First-principles data

HCOOH on an otherwise clean Ru(0001) surface, coverage 0.99 per nm², intact; r2SCAN+rVV10 (remark: at best metastable, as a reacted form is lower in r2SCAN+rVV10); Bader net charge on the adsorbed molecule or its fragments: -0.06 e; Δφ upon adsorption: -0.68 eV
hydroxylated monoclinic HfO2(001), with 7.6 bridging OH per nm², Hf atom (in C6H18HfN3; bonded to 3 N, and to 3 O of the surface) of the adsorbed product of the step O-H* + Hf(NMe2)4 → O-Hf(NMe2)3* + HNMe2, coverage 0.95 per nm²; r2SCAN ΔSCF on r2SCAN+rVV10 geometries (remark: its lab check passed, but had no case like this; its calibration, in a metal, may not carry over; the product may have lower forms; less sure for a transition metal in a compound); hafnium 4f7/2 ionisation energy referred to the adsorbate-free surface's vacuum level after calibration against a single measured line: 20.58 eV
an isolated pair of neutral Si and Pb atoms, lowest electronic state found, head-on collision, by centre-of-mass energy; scalar-relativistic PBE0 (remark: not checked against measurements; lacks spin-orbit coupling, which matters here); closest-approach distance at 1 eV: 1.897 Å; closest-approach distance at 3 eV: 1.792 Å; closest-approach distance at 10 eV: 1.594 Å; closest-approach distance at 30 eV: 1.354 Å; closest-approach distance at 100 eV: 1.072 Å
bare TiSi₂(001) in the C54 phase, reaction [C4H12NSi]* + Hf(NMe2)4 → NMe2* + [C4H12NSi]Hf(NMe2)3* (Hf(NMe2)4 = tetrakis(dimethylamido)hafnium) at a full inhibitor layer of bis(dimethylamino)dimethylsilane (bound by SiMe2(NMe2)2 → SiC4H12N* + C2H6N*; 1.3 per nm²), 1.57 nm² cell, gas at 10 Pa; transition-state theory on rev-vdW-DF2//r2SCAN+rVV10 (remark: not checked against measurements; from a constrained structure, not a true saddle; other bonds change too; the slab has a lower form; with estimated vibrations); log10 of the rate constant from the adsorbed state in s⁻¹ at 250 °C: -27.6
amorphous In-Ga-Zn-O (In:Ga:Zn = 1:1:2), Zn atom (bonded to 5 O; 3.16 Å from the defect) at interstitial H (charge -1; as H on metal; nearest metals In at 1.8 Å, In at 1.9 Å, Zn at 2.2 Å, Zn at 2.9 Å and Zn at 3.2 Å); DFT (r2SCAN) (remark: not checked against measurements; a learned potential made the glass; usually not the lowest form at this charge; includes a lasting rearrangement of the glass; without the cell's charged background, about 0.2 eV higher per unit of positive charge; with the core hole its sign may differ); Zn 1s BE shift (initial state only) vs. mean Zn BE of the defect-free film: -0.58 eV; initial-state Zn 1s core-level shift (CLS) from the same atom's binding energy in the pristine structure: 0.00 eV
Si(100)-(2×1), with one H on each dimer atom, reaction [C4H9O3P]H* + MoCl5 → [C4H9O3P]MoCl4* + HCl at a full inhibitor layer of butylphosphonic acid (bound by BuPO3H2 + H* → PC4H10O3* + H2; 5.1 per nm²), less one molecule per cell,, 1.18 nm² cell; HSE06-D3(BJ)//r2SCAN+rVV10 (remark: not checked against measurements); energy of the separated products relative to the separated reactants: 0.31 eV
fcc rhodium bicrystal with a Σ3 [11̄0] asymmetric tilt boundary joining (552) and (112) planes; DFT (r2SCAN) (remark: not checked against measurements); ideal work of separation referenced to relaxed pristine surfaces: 4.56 J/m²; ideal brittle fracture energy of the perfect lattice on the GB planes: 5.18 J/m²
a-Ga-Zn-O (cation ratio Ga:Zn = 1:5), Zn atom (with a share of the trapped electrons; neighbours O at 1.94 and 2.00 Å; nearest metal Zn at 2.43 Å; 2.22 Å from the defect) at an O vacancy holding one H (charge -1; as H on metal; the missing O was bonded to 4 Zn; nearest metals Zn at 1.7 Å, Zn at 2.1 Å, Zn at 2.2 Å, Zn at 2.7 Å and Ga at 3.1 Å); DFT (r2SCAN) (remark: such values missed their lab check; a learned potential made the glass; it may ionize in a larger cell; metals trap two of the electrons, and in HSE06 such forms are almost never as stable as charge +1); QCC C_Q for Zn-67: 40.2 MHz; electric-field-gradient (EFG) asymmetry η: 0.33